Calculations on cubic YB12 (111)/cubic ScRh3 (111) with r2SCAN+rVV10 yield a W_sep of 5.31 J/m², a shortest distance across the interface of 2.08 Å and a contact potential difference (CPD) of 1.48 eV. With r2SCAN+rVV10, we obtain for Fm-3m Ag(100) on Fm-3m BaO(100), fit 2 (remark: this method failed a lab check: work of separation) a W_sep of 0.729 J/m².